Relaxed structures from a DFT study of these cases:
- an O vacancy with added SH near the interface of amorphous SiO2 on amorphous InGaZnO4
- an O vacancy near the interface of amorphous SiO2 on amorphous InGaZnO4

They can include metastable forms and reference structures, such as a clean host or a free molecule. Learned potentials proposed many of the starting structures, and made any amorphous part.

A periodic cell (Ga20HIn20O149SSi35Zn20, charge +4, net moment 1 μB), relaxed in HSE06:
246
Lattice="11 0 0 0 11 0 0 0 26.3236" pbc="T T T"
O 6.775 4.504 0.008
Si 9.327 10.128 0.071
O 7.654 10.054 0.154
O 4.543 10.318 0.367
O 6.661 1.875 0.495
Zn 0.445 5.754 0.492
O 1.573 7.415 0.549
O 9.844 0.579 0.612
Ga 6.225 0.126 0.736
Zn 8.673 2.16 0.69
O 1.905 2.419 0.692
O 4.545 3.693 0.677
O 1.774 10.33 0.706
In 5.392 5.788 0.942
O 9.559 5.986 1.067
O 6.779 7.398 1.093
O 9.999 9.03 1.073
In 0.762 0.91 1.613
Ga 0.868 8.746 1.827
Zn 2.841 3.688 1.924
In 8.715 7.587 1.97
O 1.004 4.763 2.182
O 8.991 3.184 2.271
Zn 4.453 9.628 2.468
O 6.102 10.932 2.536
O 4.362 5.563 2.692
O 2.52 8.651 2.787
Ga 10.592 3.738 2.902
O 10.783 7.611 3.109
O 0.539 10.375 3.129
O 3.423 0.161 3.157
O 6.071 3.014 3.234
O 0.408 2.12 3.288
Zn 3.539 7.147 3.458
O 3.347 3.007 3.643
In 4.919 1.408 3.731
Zn 7.874 2.602 3.708
O 8.115 8.628 3.742
Ga 5.48 4.627 3.835
Zn 0.691 6.028 3.764
O 5.015 8.361 3.924
O 7.017 5.716 4.048
Ga 2.187 10.144 4.015
Zn 7.304 10.406 3.987
O 8.519 0.864 4.45
O 10.256 4.713 4.505
Zn 6.631 7.529 4.59
In 10.674 0.722 4.694
O 2.317 6.373 4.784
In 9.9 8.332 4.885
Ga 2.61 2.382 5.158
O 5.742 10.937 5.248
O 1.84 0.747 5.415
O 4.816 4.844 5.562
In 8.235 5.177 5.636
O 2.661 9.232 5.577
O 7.354 3.212 5.682
Zn 4.726 9.173 5.726
O 10.674 9.955 5.808
O 4.378 2.152 5.934
Ga 3.068 5.19 5.997
Zn 10.922 3.885 6.203
O 0.18 7.136 6.163
O 8.564 7.261 6.218
O 10.299 2.043 6.298
O 1.952 3.733 6.29
Ga 1.887 7.747 6.346
In 8.198 1.396 6.531
O 6.018 7.906 6.642
Ga 5.051 0.674 6.834
Ga 5.631 3.544 6.755
O 8.128 10.369 7.212
O 9.536 4.903 7.311
O 3.072 6.547 7.268
In 2.108 10.735 7.282
Ga 7.553 8.603 7.533
O 4.271 10.185 7.539
O 6.752 4.927 7.589
Ga 10.069 6.758 7.617
O 6.293 1.705 7.674
Zn 5.206 6.459 7.728
Zn 10.027 9.965 7.666
O 1.636 8.777 8.047
O 4.244 4.138 8.069
Zn 10.669 1.88 8.295
O 0.382 0.11 8.438
O 2.913 1.388 8.403
O 8.723 2.243 8.46
Ga 2.667 3.189 8.494
Ga 8.134 4.027 8.534
O 9.264 8.231 8.504
O 0.823 3.389 8.824
O 0.406 6.216 8.879
In 2.205 7.179 9.235
O 6.79 8.858 9.303
O 4.296 7.405 9.428
Ga 6.815 1.344 9.481
In 4.826 9.595 9.553
Ga 10.958 4.684 9.787
O 6.814 3.216 9.865
Zn 5.136 4.116 9.907
O 9.089 4.824 9.95
Zn 1 9.741 9.921
O 5.253 0.558 10.069
O 3.372 3.288 10.379
O 6.345 5.847 10.543
In 8.487 9.064 10.514
In 3.233 1.138 10.576
O 2.926 10.049 10.556
O 10.239 10.139 10.628
O 7.949 0.761 10.891
O 1.455 7.99 11.032
Ga 5.08 7.008 11.061
Ga 8.054 5.741 11.218
Ga 10.451 0.784 11.417
O 10 2.578 11.374
O 1.274 1.18 11.534
O 0.764 4.97 11.453
In 7.966 2.765 11.574
O 9.055 7.21 11.595
Zn 2.539 4.211 11.842
O 3.906 5.707 11.884
O 4.849 8.602 11.919
In 0.275 6.923 12.386
O 7.514 9.352 12.419
O 5.998 2.573 12.534
O 7.994 4.558 12.616
In 2.785 9.076 12.55
Zn 10.677 3.83 12.72
O 3.702 0.991 12.767
Zn 7.902 0.223 12.915
O 9.911 0.092 13.15
S 4.737 5.686 13.303
Si 5.126 1.474 13.356
Zn 8.527 7.993 13.43
Ga 5.847 9.235 13.428
O 2.089 7.311 13.488
O 6.043 0.165 13.616
In 1.675 1.365 13.571
O 2.532 3.343 13.58
O 10.39 8.457 13.553
O 10.419 5.507 13.723
O 1.327 10.284 13.733
O 8.213 2.064 14.032
Si 10.738 9.958 13.998
O 10.928 2.501 14.158
In 6.848 3.731 14.216
H 2.075 7.29 14.448
O 6.83 7.914 14.441
O 4.174 9.311 14.397
O 4.837 2.511 14.691
Si 9.526 2.416 14.966
Si 3.369 3.268 14.97
O 6.311 5.366 15.216
Si 9.833 5.4 15.223
O 9.072 3.952 15.39
O 8.695 6.54 15.456
O 10.258 10.071 15.53
Si 7.062 6.743 15.567
O 3.367 4.724 15.653
O 2.544 2.089 15.804
Si 4.155 9.725 15.984
O 0.064 5.466 16.232
O 9.679 1.501 16.261
O 2.825 10.591 16.337
O 5.455 10.627 16.283
O 7.939 10.642 16.727
Si 9.515 10.936 16.672
O 6.592 7.244 17.011
O 4.24 8.456 16.958
Si 2.636 1.013 17.092
Si 3.55 4.88 17.282
Si 6.541 0.106 17.374
O 4.545 3.641 17.494
O 6.389 1.721 17.554
O 2.044 4.77 17.85
Si 0.525 5.348 17.772
Si 5.202 7.474 17.817
O 1.286 1.119 17.925
O 4.316 6.136 17.884
O 3.868 1.279 18.088
O 10.188 10.616 18.085
Si 5.074 2.35 18.272
O 0.49 6.863 18.323
O 10.513 4.383 18.566
O 6.322 10.491 18.84
Si 0.11 0.635 18.939
O 10.163 1.879 19.313
O 5.655 8.025 19.267
O 2.51 7.972 19.653
O 5.366 2.795 19.78
Si 10.308 3.392 19.834
Si 1.045 7.289 19.771
Si 5.735 9.506 19.969
O 0.696 10.913 20.238
O 4.204 9.827 20.379
O 3.095 4.007 20.45
O 0.065 8.352 20.486
O 1.199 5.94 20.632
O 8.995 3.823 20.678
O 0.616 3.422 20.773
Si 4.629 3.741 20.864
Si 3.244 8.656 20.934
O 5.306 5.21 20.997
Si 1.723 4.513 21.142
O 6.563 9.646 21.339
Si 0.612 9.672 21.269
O 4.029 7.503 21.756
O 2.093 9.335 21.84
Si 5.034 6.31 22.157
O 4.705 2.965 22.266
Si 8.68 3.874 22.26
O 6.459 6.961 22.513
O 10.667 10.012 22.507
O 7.327 3.076 22.62
O 1.936 4.665 22.725
O 8.56 5.411 22.799
Si 6.617 10.325 22.827
O 5.933 0.786 22.864
O 8.899 8.077 22.896
O 9.973 3.297 23.037
Si 5.949 2.368 23.102
O 8.189 10.61 23.096
Si 7.913 6.836 23.174
Si 9.383 9.571 23.34
O 4.389 5.505 23.436
Si 2.921 4.995 23.94
O 5.982 9.408 23.988
O 5.649 2.733 24.648
Si 10.459 3.372 24.571
O 0.648 2.288 24.76
O 2.909 3.634 24.843
O 2.364 6.27 24.788
O 7.68 6.81 24.799
O 9.758 9.672 24.916
O 10.8 4.871 25.14
O 2.848 9.03 25.125
O 2.894 0.857 25.176
Si 2.143 2.311 25.397
O 9.078 3.11 25.422
In 6.315 8.302 25.604
Si 2.775 7.516 25.737
In 8.658 5.201 25.758
Si 3.017 10.425 25.962
Si 5.835 3.161 26.18
O 4.342 7.256 26.208

A periodic cell (Ga20HIn20O149SSi35Zn20, charge +4, net moment 1 μB), relaxed in HSE06:
246
Lattice="11 0 0 0 11 0 0 0 26.3236" pbc="T T T"
O 6.756 4.545 0.015
Si 9.289 10.166 0.083
O 7.618 10.099 0.171
O 4.489 10.365 0.353
O 6.612 1.915 0.477
Zn 0.419 5.797 0.472
O 1.549 7.451 0.542
O 9.812 0.619 0.61
O 4.509 3.761 0.631
Ga 6.171 0.168 0.725
Zn 8.629 2.189 0.659
O 1.862 2.451 0.655
O 1.723 10.369 0.685
In 5.367 5.83 0.947
O 9.537 6.019 1.078
O 6.766 7.428 1.087
O 9.962 9.065 1.08
In 0.731 0.957 1.607
Ga 0.825 8.792 1.808
Zn 2.798 3.736 1.852
In 8.686 7.622 1.983
O 8.939 3.204 2.248
O 0.953 4.802 2.159
Zn 4.369 9.707 2.448
O 6.016 10.983 2.523
O 4.33 5.645 2.694
O 2.482 8.718 2.764
Ga 10.53 3.788 2.874
O 3.342 0.243 3.14
O 10.743 7.661 3.116
O 0.461 10.416 3.115
O 5.997 3.086 3.196
O 0.359 2.175 3.283
Zn 3.496 7.22 3.459
O 3.276 3.089 3.568
In 4.855 1.48 3.749
Zn 7.795 2.661 3.679
Zn 0.639 6.059 3.738
O 8.068 8.687 3.741
Ga 5.417 4.684 3.846
O 4.968 8.446 3.942
O 6.957 5.772 4.049
Ga 2.115 10.209 3.994
Zn 7.178 10.439 3.981
O 8.418 0.888 4.421
O 10.18 4.765 4.472
Zn 6.585 7.583 4.579
In 10.568 0.767 4.663
O 2.254 6.439 4.766
In 9.862 8.384 4.887
Ga 2.468 2.439 5.036
O 5.646 0.083 5.288
O 1.73 0.788 5.341
O 7.275 3.271 5.637
O 4.754 4.943 5.585
In 8.182 5.214 5.624
O 2.522 9.272 5.556
Zn 4.722 9.296 5.701
O 4.256 2.293 5.815
Ga 2.968 5.199 5.943
O 10.542 10.032 5.854
O 1.816 3.788 6.15
Zn 10.822 3.898 6.175
O 0.118 7.202 6.189
O 8.5 7.316 6.191
O 10.174 2.062 6.273
Ga 1.846 7.755 6.343
In 8.023 1.399 6.468
O 5.971 7.955 6.68
Ga 5.55 3.594 6.756
Ga 4.678 0.853 6.907
O 3.014 6.535 7.249
In 1.913 10.712 7.187
O 9.476 4.957 7.297
O 4.17 10.155 7.42
O 7.963 10.395 7.367
Ga 7.544 8.555 7.5
O 6.117 1.793 7.574
O 6.692 4.964 7.584
Zn 5.128 6.428 7.623
Ga 10.044 6.783 7.653
Zn 9.893 10.021 7.714
O 3.01 1.343 8.073
O 4.187 4.131 8.136
O 1.641 8.764 8.097
Zn 10.524 1.876 8.264
O 8.578 2.273 8.373
O 0.302 0.12 8.468
Ga 2.666 3.081 8.518
Ga 8.048 4.061 8.547
O 9.174 8.25 8.516
O 0.81 3.309 8.757
O 0.413 6.199 8.862
In 2.254 7.108 9.238
Ga 6.702 1.357 9.3
O 4.345 7.414 9.366
In 4.643 9.636 9.361
O 6.652 8.721 9.56
Ga 10.998 4.636 9.725
O 5.138 0.556 9.916
O 6.724 3.196 9.887
O 9.142 4.735 9.915
Zn 0.988 9.623 9.905
Zn 5.037 4.135 10.08
O 3.245 3.092 10.369
O 7.828 0.553 10.531
O 6.536 5.875 10.628
In 8.361 9.451 10.603
O 2.91 10.005 10.59
Ga 5.696 7.434 10.661
O 10.312 10.072 10.747
In 3.273 1.056 10.781
O 1.503 7.907 11.022
Ga 8.226 5.644 11.267
O 9.932 2.35 11.376
O 0.724 4.847 11.431
In 7.911 2.467 11.488
Ga 10.595 0.671 11.573
O 1.348 1.182 11.694
O 4.165 5.189 11.702
O 9.145 7.149 11.672
Zn 2.468 4.086 11.881
O 4.966 8.526 11.965
In 0.279 6.848 12.361
O 6.066 2.36 12.54
O 8.211 4.298 12.535
In 2.886 8.896 12.562
O 7.645 9.445 12.608
Zn 10.474 3.759 12.67
O 3.775 0.855 12.887
S 4.916 5.509 13.071
O 10.011 10.997 13.302
O 2.17 7.106 13.384
Zn 8.622 7.922 13.437
Si 5.191 1.355 13.469
Ga 5.904 9.144 13.488
Zn 8.043 0.149 13.597
O 2.62 3.248 13.629
In 1.712 1.3 13.741
O 10.46 5.445 13.723
O 10.499 8.357 13.661
O 6.093 0.066 13.823
O 1.435 10.184 13.791
O 10.942 2.478 14.145
In 6.816 3.791 14.062
Si 10.867 9.841 14.115
O 8.239 2.042 14.2
H 2.276 6.936 14.323
O 6.873 7.746 14.379
O 4.226 9.185 14.454
O 4.91 2.459 14.728
Si 3.446 3.207 15.021
Si 9.597 2.434 15.056
Si 9.933 5.399 15.243
O 6.476 5.25 15.381
O 9.213 3.956 15.5
O 8.798 6.546 15.48
O 3.464 4.708 15.614
Si 7.157 6.674 15.599
O 10.387 9.996 15.65
O 2.602 2.026 15.855
Si 4.19 9.624 16.034
O 0.197 5.542 16.204
O 9.831 1.464 16.305
O 2.878 10.528 16.371
O 5.497 10.508 16.363
O 8.004 10.667 16.639
Si 9.6 10.913 16.722
O 6.681 7.309 16.993
O 4.248 8.363 17.023
Si 2.688 0.938 17.148
Si 3.643 4.864 17.251
Si 6.613 0.054 17.382
O 4.505 3.523 17.434
O 6.416 1.66 17.577
O 2.139 4.86 17.829
Si 0.613 5.42 17.752
Si 5.301 7.431 17.836
O 4.516 6.028 17.892
O 1.323 1.045 17.954
O 3.913 1.196 18.154
O 10.167 10.62 18.185
Si 5.1 2.301 18.277
O 0.535 6.928 18.318
O 10.601 4.439 18.534
O 6.498 10.422 18.852
Si 0.122 0.66 18.983
O 10.206 1.944 19.28
O 5.738 7.985 19.293
O 2.556 8.019 19.64
O 5.395 2.843 19.752
Si 10.349 3.456 19.8
Si 1.088 7.346 19.767
Si 5.832 9.476 19.972
O 4.295 9.833 20.336
O 0.686 10.992 20.318
O 3.118 4.047 20.432
O 0.123 8.409 20.501
O 9.025 3.886 20.631
O 1.236 5.989 20.615
O 0.639 3.472 20.763
Si 4.65 3.775 20.845
Si 3.301 8.7 20.913
O 5.33 5.239 21.006
Si 1.75 4.559 21.126
Si 0.664 9.717 21.307
O 6.616 9.644 21.361
O 4.047 7.533 21.752
O 2.17 9.409 21.821
O 4.711 2.979 22.236
Si 8.686 3.929 22.21
Si 5.045 6.338 22.162
O 6.458 7.003 22.531
O 7.329 3.131 22.561
O 10.742 10.001 22.578
O 1.947 4.715 22.709
O 8.566 5.463 22.749
O 5.978 0.825 22.848
Si 6.666 10.367 22.827
O 8.907 8.118 22.892
O 9.961 3.344 23.006
Si 5.967 2.411 23.073
O 8.242 10.662 23.072
Si 7.923 6.875 23.166
O 4.392 5.534 23.439
Si 9.409 9.6 23.351
Si 2.922 5.023 23.935
O 6.028 9.47 24.003
Si 10.428 3.41 24.546
O 5.665 2.797 24.614
O 0.613 2.321 24.724
O 2.891 3.647 24.813
O 2.36 6.285 24.799
O 7.695 6.839 24.792
O 9.726 9.691 24.938
O 2.849 0.88 25.143
O 10.77 4.904 25.13
O 2.811 9.058 25.112
Si 2.105 2.335 25.361
O 9.046 3.142 25.394
In 6.323 8.328 25.596
Si 2.759 7.548 25.735
In 8.639 5.23 25.769
Si 2.97 10.457 25.942
Si 5.809 3.213 26.155
O 4.328 7.305 26.204

A periodic cell (Ga20HIn20O149SSi35Zn20, charge +3), relaxed in HSE06:
246
Lattice="11 0 0 0 11 0 0 0 26.3236" pbc="T T T"
O 6.818 4.488 0.014
Si 9.378 10.101 0.081
O 7.707 10.045 0.157
O 4.669 10.26 0.225
O 6.713 1.848 0.497
Zn 0.446 5.732 0.522
O 1.601 7.383 0.544
O 9.915 0.553 0.605
Zn 8.743 2.133 0.662
O 1.951 2.377 0.677
O 4.588 3.656 0.657
O 1.907 10.278 0.717
Ga 6.269 0.098 0.757
In 5.429 5.769 0.963
O 9.547 5.991 1.009
O 6.725 7.439 1.111
O 10.048 9.002 1.074
In 0.85 0.825 1.599
Zn 2.903 3.664 1.913
In 8.695 7.59 1.896
Ga 0.962 8.664 1.871
O 9.041 3.16 2.25
O 1.043 4.706 2.171
O 6.129 10.834 2.546
O 4.349 5.464 2.675
Zn 4.599 9.475 2.688
O 2.645 8.538 2.831
Ga 10.665 3.647 2.886
O 10.899 7.504 3.067
O 0.624 10.271 3.102
O 3.504 0.023 3.189
O 6.081 2.914 3.215
O 0.435 2.015 3.259
Zn 7.885 2.504 3.622
O 3.345 2.881 3.607
Zn 3.616 7.028 3.587
O 8.174 8.632 3.649
In 4.936 1.327 3.767
Ga 5.499 4.541 3.818
Zn 0.794 5.939 3.81
O 7.038 5.603 3.917
Ga 2.239 10.05 4.049
Zn 7.345 10.354 4.033
O 5.136 8.182 4.125
O 8.547 0.84 4.425
O 10.369 4.579 4.509
In 10.694 0.663 4.689
Zn 6.844 7.413 4.702
In 9.948 8.253 4.782
O 2.386 6.252 4.884
Ga 2.637 2.324 5.158
O 5.78 10.832 5.28
O 1.853 0.679 5.393
In 8.392 5.023 5.405
O 4.841 4.737 5.535
O 2.695 9.138 5.617
O 7.348 3.181 5.684
O 10.73 9.867 5.729
O 4.397 2.059 5.907
O 8.559 7.062 5.86
Zn 4.781 9.011 5.891
O 0.165 7.076 6.119
Ga 3.182 5.135 6.199
O 10.298 1.977 6.305
O 1.998 3.649 6.329
Zn 10.979 3.808 6.313
Ga 1.872 7.657 6.375
In 8.199 1.418 6.53
Ga 5.06 0.602 6.836
Ga 5.629 3.523 6.782
O 6.133 7.898 6.923
O 8.215 10.414 7.105
O 9.503 4.854 7.259
In 2.094 10.656 7.267
O 2.965 6.508 7.383
Ga 10.021 6.69 7.536
Zn 10.075 9.858 7.571
O 4.285 10.132 7.585
O 6.272 1.657 7.7
O 6.711 4.865 7.662
Ga 7.508 8.833 7.699
O 4.153 4.025 8.02
O 1.579 8.746 8.056
Zn 10.59 1.789 8.333
Zn 5.774 6.514 8.282
O 9.177 8.168 8.324
O 0.337 0.044 8.416
O 2.826 1.302 8.364
Ga 2.545 3.095 8.38
O 8.679 2.246 8.492
Ga 8.122 4.02 8.513
O 0.699 3.374 8.71
O 0.352 6.229 8.848
In 2.205 7.158 9.261
O 6.821 9.264 9.397
Ga 6.695 1.351 9.537
O 4.295 7.476 9.566
Ga 10.936 4.689 9.738
In 4.744 9.621 9.663
O 6.688 3.252 9.883
O 9.073 4.845 9.906
Zn 0.908 9.696 9.9
Zn 4.897 3.928 9.961
O 5.116 0.618 10.123
O 3.097 3.195 10.292
O 6.578 6.381 10.25
In 3.083 1.124 10.575
O 2.82 10.057 10.599
In 8.383 9.288 10.724
O 10.191 10.198 10.655
O 7.849 0.774 10.943
O 1.373 8.009 10.994
Ga 8.104 5.881 11.113
Ga 5.147 7.025 11.195
O 9.935 2.608 11.363
O 0.701 4.994 11.42
Ga 10.391 0.826 11.469
In 7.913 2.82 11.542
O 4.151 5.267 11.457
O 1.188 1.223 11.579
O 9.064 7.346 11.62
Zn 2.468 4.239 11.804
O 4.841 8.72 11.94
In 0.204 6.978 12.356
O 5.901 2.578 12.464
O 7.972 4.667 12.486
In 2.747 9.116 12.566
O 7.516 9.459 12.63
Zn 10.607 3.885 12.698
O 3.61 1.019 12.793
S 4.846 5.67 13.016
Zn 7.838 0.368 13.082
O 9.861 0.135 13.198
Si 5.038 1.523 13.349
O 2.089 7.287 13.355
Zn 8.501 7.994 13.53
Ga 5.79 9.294 13.494
In 1.603 1.422 13.6
O 2.455 3.414 13.574
O 10.373 8.494 13.61
O 5.952 0.232 13.682
O 10.38 5.568 13.711
O 1.29 10.327 13.752
O 8.129 2.238 13.976
In 6.624 3.977 13.985
Si 10.707 9.999 14.032
O 10.849 2.564 14.148
H 2.286 7.061 14.267
O 6.701 7.85 14.417
O 4.104 9.323 14.443
O 4.758 2.595 14.65
Si 9.431 2.533 14.949
Si 3.301 3.335 14.955
Si 9.81 5.488 15.22
O 9.077 4.054 15.43
O 6.354 5.335 15.42
O 8.672 6.652 15.426
O 3.347 4.797 15.622
Si 7.018 6.766 15.608
O 10.253 10.137 15.571
O 2.487 2.158 15.811
Si 4.078 9.758 16.02
O 9.559 1.571 16.219
O 0.048 5.6 16.224
O 5.391 10.644 16.305
O 2.762 10.651 16.359
Si 9.454 0.014 16.661
O 7.886 10.664 16.685
O 6.57 7.375 17.023
O 4.164 8.509 17.021
Si 2.581 1.081 17.1
Si 3.544 4.934 17.249
Si 6.501 0.13 17.362
O 6.348 1.741 17.541
O 4.503 3.673 17.467
O 2.035 4.832 17.821
Si 0.524 5.431 17.751
Si 5.173 7.532 17.832
O 1.228 1.192 17.931
O 4.325 6.168 17.876
O 3.818 1.334 18.096
O 10.097 10.725 18.097
Si 5.043 2.392 18.248
O 0.523 6.931 18.339
O 10.507 4.47 18.551
O 6.323 10.512 18.834
Si 0.049 0.716 18.946
O 10.117 1.971 19.328
O 5.626 8.055 19.295
O 5.372 2.841 19.75
O 2.546 8.028 19.677
Si 10.298 3.488 19.824
Si 1.085 7.337 19.786
Si 5.755 9.539 19.979
O 0.642 10.972 20.233
O 3.102 4.009 20.443
O 4.24 9.884 20.433
O 0.093 8.392 20.494
O 1.25 5.989 20.647
O 0.619 3.48 20.741
O 9.016 3.958 20.7
Si 4.642 3.769 20.851
O 5.285 5.253 20.976
Si 3.267 8.715 20.965
Si 1.743 4.541 21.134
Si 0.612 9.727 21.265
O 6.625 9.667 21.321
O 4.035 7.552 21.796
O 2.101 9.419 21.834
O 4.753 2.989 22.249
Si 5.035 6.337 22.157
Si 8.711 3.906 22.285
O 6.48 6.953 22.49
O 10.665 10.034 22.507
O 7.37 3.07 22.593
O 1.952 4.651 22.719
O 5.959 0.792 22.839
Si 6.642 10.329 22.819
O 8.56 5.405 22.936
O 8.912 8.076 22.912
O 10.018 3.309 23.018
Si 5.989 2.373 23.086
O 8.206 10.615 23.132
Si 7.9 6.862 23.222
O 4.399 5.509 23.424
Si 9.399 9.571 23.358
Si 2.94 4.975 23.936
O 5.994 9.381 23.937
O 5.714 2.729 24.637
Si 10.501 3.355 24.561
O 0.688 2.268 24.74
O 2.947 3.603 24.822
O 2.366 6.242 24.776
O 7.639 6.857 24.836
O 9.809 9.656 24.92
O 10.835 4.847 25.145
O 2.887 8.988 25.096
O 2.935 0.823 25.152
Si 2.184 2.276 25.385
O 9.106 3.084 25.386
In 6.223 8.353 25.629
In 8.675 5.194 25.69
Si 2.792 7.482 25.727
Si 3.106 10.384 25.931
Si 5.889 3.137 26.179
O 4.352 7.2 26.189

A periodic cell (Ga20HIn20O149SSi35Zn20, charge +2, net moment 1 μB), relaxed in HSE06:
246
Lattice="11 0 0 0 11 0 0 0 26.3236" pbc="T T T"
O 6.856 4.548 0.005
Si 9.338 10.092 0.037
O 7.642 9.97 0.126
O 4.74 10.315 0.071
O 9.78 0.552 0.404
O 6.743 1.899 0.516
Zn 0.443 5.809 0.544
O 1.564 7.486 0.521
Zn 8.862 2.143 0.601
O 4.646 3.749 0.632
Ga 6.296 0.143 0.712
O 2.139 2.484 0.733
O 2.1 10.416 0.818
In 5.406 5.812 0.926
O 9.544 6.05 0.993
O 6.672 7.466 1.111
O 10.028 9.046 1.099
In 8.653 7.627 1.853
Ga 0.942 8.771 1.862
Zn 3.018 3.874 1.953
In 1.899 1.006 2.193
O 9.11 3.22 2.182
O 1.083 4.747 2.166
O 6.058 10.789 2.478
O 4.338 5.441 2.687
Zn 4.601 9.418 2.664
O 2.721 8.49 2.825
Ga 10.736 3.624 2.861
O 10.99 7.538 3.08
O 0.751 10.293 3.127
O 6.033 2.867 3.219
O 3.504 10.965 3.34
O 0.521 2.056 3.392
Zn 7.89 2.506 3.44
O 3.185 2.567 3.441
O 8.2 8.582 3.634
Zn 3.687 7.028 3.724
Ga 5.569 4.539 3.79
Zn 0.843 5.95 3.809
Zn 7.423 10.322 3.83
O 7.038 5.638 3.902
In 5.038 1.231 3.981
Ga 2.248 9.85 4.141
O 8.585 0.851 4.22
O 5.154 8.263 4.221
O 10.391 4.579 4.477
In 10.661 0.622 4.655
Zn 6.856 7.438 4.78
In 9.972 8.174 4.783
O 2.422 6.181 4.923
Ga 2.562 2.232 5.14
In 8.443 4.998 5.339
O 6.182 10.949 5.26
O 1.77 0.593 5.428
O 4.798 4.631 5.468
O 7.342 3.21 5.611
O 2.678 9.03 5.699
O 10.629 9.836 5.722
O 8.583 7.005 5.834
O 4.269 1.929 5.907
Zn 5.052 9.362 5.913
Ga 3.165 5.004 6.244
O 0.187 7.02 6.151
In 7.921 1.261 6.302
O 10.107 1.917 6.276
O 1.9 3.575 6.28
Zn 10.898 3.705 6.254
Ga 1.904 7.54 6.467
Ga 5.701 3.555 6.719
O 6.235 8.005 6.885
In 2.059 10.517 7.235
O 9.468 4.806 7.267
O 2.971 6.372 7.438
O 8.255 10.523 7.358
O 4.271 10.233 7.531
Ga 4.557 1.05 7.596
O 6.191 1.881 7.623
Ga 10.056 6.626 7.573
Zn 10.101 9.84 7.595
O 6.638 4.913 7.689
Ga 7.567 8.883 7.772
O 4.045 3.911 7.909
O 1.589 8.642 8.143
Zn 10.422 1.704 8.237
Zn 5.769 6.643 8.243
O 2.827 1.312 8.312
O 9.219 8.135 8.305
O 0.381 0.041 8.4
Ga 2.423 3.109 8.448
O 8.535 2.222 8.521
Ga 8.072 4.049 8.532
O 0.602 3.275 8.759
O 0.369 6.153 8.889
Ga 6.9 1.501 9.447
In 2.296 7.001 9.355
O 4.378 7.696 9.362
O 6.857 9.233 9.467
In 4.793 9.689 9.623
O 5.141 0.758 9.71
Zn 4.854 4.063 9.779
Ga 10.895 4.633 9.795
O 9.034 4.882 9.919
Zn 0.922 9.641 9.89
O 6.662 3.346 9.958
O 3.107 3.139 10.316
O 6.47 6.364 10.255
O 3.659 5.606 10.534
O 2.862 10.105 10.59
O 10.179 10.218 10.596
In 3.069 1.136 10.659
In 8.39 9.302 10.791
O 7.832 0.824 10.996
O 1.417 8.006 11.039
Ga 8.012 5.904 11.088
Ga 4.935 6.975 11.055
Ga 10.309 0.859 11.424
O 9.886 2.668 11.384
O 0.721 4.984 11.446
O 1.123 1.202 11.555
O 9.023 7.337 11.613
In 7.854 2.857 11.71
Zn 2.608 4.387 11.797
O 4.788 8.678 11.918
In 0.164 6.964 12.347
O 5.782 2.598 12.492
O 7.706 4.779 12.507
In 2.713 9.095 12.557
Zn 10.74 3.842 12.729
O 7.487 9.448 12.683
O 3.571 0.98 12.801
S 4.299 5.77 12.976
Zn 7.814 0.348 13.133
O 9.85 0.101 13.152
Si 4.981 1.51 13.396
O 1.921 7.392 13.507
Zn 8.446 7.926 13.538
Ga 5.741 9.245 13.464
In 1.515 1.375 13.573
O 2.353 3.358 13.556
O 10.304 8.473 13.604
O 5.897 0.214 13.667
O 10.302 5.535 13.678
In 6.118 4.279 13.767
O 1.255 10.296 13.757
O 8.141 2.175 13.887
Si 10.666 9.974 14.012
O 10.821 2.531 14.172
O 6.604 7.743 14.356
O 4.066 9.309 14.433
H 1.94 7.322 14.462
O 4.641 2.578 14.67
Si 9.363 2.514 14.913
Si 3.169 3.29 14.955
Si 9.743 5.452 15.191
O 9.051 4.02 15.433
O 8.606 6.626 15.395
O 6.312 5.266 15.478
O 3.284 4.76 15.602
Si 6.951 6.715 15.588
O 10.214 10.132 15.555
O 2.381 2.146 15.849
Si 4.032 9.758 16.001
O 9.484 1.558 16.197
O 10.983 5.616 16.199
O 2.711 10.639 16.35
O 5.333 10.66 16.274
Si 9.397 0.007 16.632
O 7.829 10.644 16.634
O 6.524 7.375 16.989
O 4.124 8.52 17.014
Si 2.52 1.057 17.112
Si 3.491 4.925 17.228
Si 6.456 0.131 17.321
O 6.299 1.737 17.517
O 4.44 3.67 17.488
Si 0.466 5.435 17.723
O 1.98 4.839 17.796
O 4.274 6.171 17.831
Si 5.133 7.53 17.806
O 1.178 1.147 17.96
O 3.772 1.318 18.088
O 10.014 10.727 18.084
Si 4.997 2.379 18.237
O 0.475 6.933 18.321
O 10.463 4.471 18.537
O 6.292 10.499 18.786
Si 10.97 0.701 18.95
O 10.066 1.977 19.326
O 5.594 8.047 19.269
O 2.509 8.046 19.633
O 5.344 2.807 19.741
Si 10.269 3.495 19.817
Si 1.063 7.328 19.761
Si 5.732 9.537 19.941
O 0.539 10.951 20.244
O 4.217 9.891 20.39
O 3.079 3.948 20.466
O 0.069 8.36 20.499
O 1.268 5.974 20.601
O 0.6 3.478 20.718
O 9.013 3.982 20.717
Si 4.63 3.744 20.846
O 5.236 5.246 20.927
Si 3.24 8.724 20.921
Si 1.728 4.529 21.13
Si 0.574 9.703 21.269
O 6.615 9.694 21.267
O 4.012 7.557 21.737
O 2.083 9.429 21.797
Si 5.004 6.339 22.105
O 4.797 2.995 22.253
Si 8.735 3.903 22.31
O 6.463 6.925 22.412
O 10.659 9.982 22.539
O 7.422 3.017 22.595
O 1.922 4.685 22.714
O 8.88 8.035 22.82
Si 6.634 10.314 22.786
O 5.965 0.784 22.855
O 10.079 3.359 23.018
O 8.519 5.385 22.978
Si 6.022 2.367 23.096
O 8.199 10.574 23.114
Si 7.853 6.857 23.197
Si 9.37 9.502 23.348
O 4.37 5.539 23.385
O 5.967 9.32 23.843
Si 2.912 5.036 23.928
O 5.755 2.753 24.639
Si 10.531 3.435 24.577
O 2.353 6.33 24.741
O 0.71 2.362 24.828
O 2.953 3.684 24.83
O 7.588 6.903 24.806
O 9.728 9.47 24.915
O 2.95 0.905 25.127
O 10.862 4.934 25.143
O 2.836 9.075 25.079
O 9.108 3.187 25.35
Si 2.216 2.351 25.437
In 6.191 8.427 25.621
In 8.687 5.269 25.658
Si 2.757 7.567 25.709
Si 3.145 10.465 25.896
Si 5.949 3.188 26.176
O 4.309 7.27 26.189
